Calculated properties

According to r2SCAN+rVV10, a free-standing (101) film of 8 cation layers cut from polar orthorhombic (Pca21) HfO2 (polar axis c, with 1 × (Cl⁻ added on the positive face and H⁺ added on the negative face) per 36 Å² cell) (remark: the same calculation in HSE06 missed its lab check; sensitive to the arrangement of H; the k-mesh can miss a band edge) has an ionisation potential from the bulk valence band maximum at the positively polarised face of 7.50 eV and an ionisation energy from the bulk band edge (polarisation's negative face) of 6.12 eV.